* CsRbCa2Sb2 (P4mm, tetragonal), same cell size and shape as CsRbCa2Bi2: HSE computed band-gap energy 1.96 eV